Cs3K(TeO3)2 (P321), (01-11) surface, against: Si
functional: band alignment (HSE06, as a correction to r²SCAN+rVV10)
remark: about 0.6 eV more on a face of like energy
barrier for holes from silicon by HSE06 at the most stable face: -0.57 eV
limiting barrier from silicon by HSE06: -0.57 eV